Calculations on Be on Ta's site in Ta3N5 (Cmcm) (on the 8f site with 6 N neighbours at a mean 2.09 Å) with HSE (remark: this charge state isn't settled) yield a nearest-neighbor Be-N distance (charge state +1) of 1.73 Å, an off-centre displacement of the Be atom at charge +1 of 0.62 Å, a nearest-neighbor Be-N distance (charge state -3) of 1.64 Å and an off-centre displacement of the Be atom at charge -3 of 0.80 Å. Calculations on Be on Si's site in Si2CN4 (Aea2) with r²SCAN yield a nearest-neighbor Be-N distance (charge state -1) of 1.69 Å, an off-centre displacement of the Be atom at charge -1 of 0.13 Å, a nearest-neighbor Be-N distance (charge state -2) of 1.69 Å and an off-centre displacement of the Be atom at charge -2 of 0.02 Å.